A defect pair of substitutional Ti on the Al site and substitutional C on the N site in AlN (charge -1, spin 1/2, about Cs symmetry, nucleus: Al with 4 N at 1.87 to 1.90 Å, 3.03 Å from the atom with the most spin, mean of 2 alike) was studied in PBEsol on HSE06 geometries, where its e²qQ/h of ²⁷Al equals 1.44 MHz and its ∫(ρ↑ − ρ↓) dV over the atom's Voronoi cell equals 0.006 electrons.